DFT results

Calculations on CdSn<sub>3</sub>Te<sub>4</sub> (space group P4/mmm, tetragonal) with GGA-PBEsol (remark: without LO-TO splitting) yield an ω<sub>max</sub>(Γ) of 114 cm^-1.
With GGA-PBEsol, we obtain for LaAl<sub>4</sub>AgS<sub>8</sub> (space group R3m, rhombohedral) (remark: without LO-TO splitting) an ω<sub>max</sub>(Γ) of 461 cm^-1.
With PET-OMat-S (machine-learned potential), we obtain for MgHgZnS3 (space group Pmm2) (remark: without LO-TO splitting) an ω<sub>max</sub>(Γ) of 371 cm^-1.
Calculations on PdS<sub>6</sub>F<sub>2</sub> (space group C2/m, monoclinic) with rVV10 (remark: without LO-TO splitting) yield an ω<sub>max</sub>(Γ) of 501 cm^-1.
With r²SCAN, we obtain for Zn6TiO8 (space group Fm-3m) (remark: without LO-TO splitting) an ω<sub>max</sub>(Γ) of 631 cm^-1.
With HSE06, we obtain for SrHfO<sub>3</sub> (space group Cmcm, orthorhombic) (remark: without LO-TO splitting) an ω<sub>max</sub>(Γ) of 743 cm^-1.
Calculations on VRu (space group P4/mmm, tetragonal) with r²SCAN (remark: doubtful; without LO-TO splitting) yield an ω<sub>max</sub>(Γ) of 66 cm^-1.
Calculations on MgY<sub>3</sub>O (space group Pm-3m, cubic) with rev-vdW-DF2 (remark: without LO-TO splitting) yield an ω<sub>max</sub>(Γ) of 368 cm^-1.
With HSE06, we obtain for ZnLa<sub>2</sub>VO<sub>6</sub> (space group R-3, rhombohedral) (remark: without LO-TO splitting) an ω<sub>max</sub>(Γ) of 736 cm^-1.
With HSE06, we obtain for Zr3Sn (space group P63/mmc) (remark: without LO-TO splitting) an ω<sub>max</sub>(Γ) of 210 cm^-1.
With PET-OMat-S (machine-learned potential), we obtain for IrAlS (space group Pmn2<sub>1</sub>, orthorhombic) (remark: without LO-TO splitting) an ω<sub>max</sub>(Γ) of 449 cm^-1.
Calculations on Ge<sub>3</sub>Si<sub>2</sub>C (space group I-4m2, tetragonal) with PET-MAD-S 1.6 (machine-learned potential) (remark: without LO-TO splitting) yield an ω<sub>max</sub>(Γ) of 547 cm^-1.
With PET-OMat-S (machine-learned potential), we obtain for Cd3Se2Te (space group P3m1) (remark: without LO-TO splitting) an ω<sub>max</sub>(Γ) of 179 cm^-1.
With GGA-PBEsol, we obtain for AuCu<sub>4</sub> (space group I4/m, tetragonal) (remark: without LO-TO splitting) an ω<sub>max</sub>(Γ) of 216 cm^-1.
With PET-OMat-S (machine-learned potential), we obtain for TaAu (space group P4/mmm) (remark: without LO-TO splitting) an ω<sub>max</sub>(Γ) of 143 cm^-1.
With r²SCAN, we obtain for GaRhF<sub>6</sub> (space group R-3, rhombohedral) (on the lattice of InRhF6) (remark: without LO-TO splitting) an ω<sub>max</sub>(Γ) of 615 cm^-1.
Calculations on Sn<sub>2</sub>PtTe<sub>6</sub> (space group P-3m1, trigonal) with rev-vdW-DF2 (remark: without LO-TO splitting) yield an ω<sub>max</sub>(Γ) of 155 cm^-1.
With PET-MAD-S 1.6 (machine-learned potential), we obtain for Ge<sub>5</sub>SSe<sub>2</sub>Te<sub>2</sub> (space group Cm, monoclinic) (remark: without LO-TO splitting) an ω<sub>max</sub>(Γ) of 256 cm^-1.
With r²SCAN, we obtain for Rb2HfBrI5 (space group I4mm) (remark: without LO-TO splitting) an ω<sub>max</sub>(Γ) of 194 cm^-1.
Calculations on YLuV<sub>2</sub>O<sub>8</sub> (space group I-4, tetragonal) with r²SCAN (remark: without LO-TO splitting) yield an ω<sub>max</sub>(Γ) of 845 cm^-1.
Calculations on Cd<sub>3</sub>HgZn<sub>2</sub>S<sub>6</sub> (space group P3m1, trigonal) with GGA-PBEsol (remark: without LO-TO splitting) yield an ω<sub>max</sub>(Γ) of 327 cm^-1.
Calculations on CaPtAsN (space group P4/nmm, tetragonal) with HSE06 (remark: without LO-TO splitting) yield an ω<sub>max</sub>(Γ) of 853 cm^-1.
Calculations on Hf2CuC (space group P63/mmc) with GGA-PBEsol (remark: without LO-TO splitting) yield an ω<sub>max</sub>(Γ) of 554 cm^-1.
Calculations on Cu<sub>3</sub>In (space group Pm-3m, cubic) (on the lattice of Ag3In) with LDA (remark: without LO-TO splitting) yield an ω<sub>max</sub>(Γ) of 101 cm^-1.
Calculations on NiCuP<sub>2</sub> (space group P-3m1, trigonal) with PET-OMat-S (machine-learned potential) (remark: without LO-TO splitting) yield an ω<sub>max</sub>(Γ) of 316 cm^-1.
Calculations on La<sub>4</sub>Pd<sub>3</sub>O<sub>8</sub> (space group I4/mmm, tetragonal) (+1.6% biaxial strain in the (001) plane, other dimensions held) with r²SCAN (remark: without LO-TO splitting) yield an ω<sub>max</sub>(Γ) of 534 cm^-1.
With GFN1-xTB (tight binding), we obtain for ordered Sn<sub>0.3</sub>Si<sub>0.7</sub> (space group I-4m2, tetragonal) (remark: without LO-TO splitting) an ω<sub>max</sub>(Γ) of 436 cm^-1.
With MACE-MPA-0 (machine-learned potential), we obtain for WRu<sub>4</sub>Al<sub>3</sub> (space group I4/mmm, tetragonal) (-0.75% uniaxial strain along [100]) (remark: without LO-TO splitting) an ω<sub>max</sub>(Γ) of 331 cm^-1.
With SevenNet-0 (machine-learned potential), we obtain for K3BiSe4 (space group C2/m) (on the lattice of Ag3BiSe4) (remark: without LO-TO splitting) an ω<sub>max</sub>(Γ) of 291 cm^-1.
With r²SCAN, we obtain for Pb<sub>3</sub>Sn<sub>3</sub>S<sub>4</sub>Se<sub>2</sub> (space group P3m1, trigonal) (+2% uniaxial strain along [0001], other dimensions held) (remark: without LO-TO splitting) an ω<sub>max</sub>(Γ) of 233 cm^-1.
With GGA-PBEsol, we obtain for InGaPSb (space group P3m1, trigonal) (-2% biaxial strain in the (0001) plane) (remark: without LO-TO splitting) an ω<sub>max</sub>(Γ) of 308 cm^-1.
With r²SCAN, we obtain for Ge7C (space group Pmm2) (remark: without LO-TO splitting) an ω<sub>max</sub>(Γ) of 595 cm^-1.